Computed values

pristine W(110), tetrakis(dimethylamido)hafnium adsorbed on a full inhibitor layer of FC6H4NH2 (bound by FC6H4NH2 → C6H5NF* + ½ H2; 2.7 per nm²), 1.48 nm² cell
functional: transition-state theory on r2SCAN+rVV10
remark: not checked against measurements; with estimated vibrations
Arrhenius activation energy Ea,des for desorption of the intact molecule, T = 250 °C: 0.91 eV
base-10 logarithm of the Arrhenius A factor for non-dissociative desorption in s⁻¹ at 250 °C: 19.1
log10(k_des/s⁻¹) for molecular desorption at 150 °C: 8.3
log10(k_des/s⁻¹) for molecular desorption at 250 °C: 10.4
log10(k_des/s⁻¹) for molecular desorption at 350 °C: 11.7

amorphous HfO2 surface bearing 6.7 OH groups per nm², (cyclopentadienyl)trimethoxohafnium adsorbed on a full inhibitor layer of butanethiol (bound by BuSH + OH* → C4H9S* + H2O; 3.3 per nm²), less one molecule per cell,, 1.19 nm² cell
functional: transition-state theory on optB88-vdW//r2SCAN+rVV10
remark: not checked against measurements; one patch of a glass that a learned potential made; with estimated vibrations
Arrhenius activation energy Ea,des for desorption of the intact molecule, T = 250 °C: 1.61 eV
log10(k_des/s⁻¹) for molecular desorption at 150 °C: 2.7
log10(k_des/s⁻¹) for molecular desorption at 250 °C: 6.3
log10(k_des/s⁻¹) for molecular desorption at 350 °C: 8.8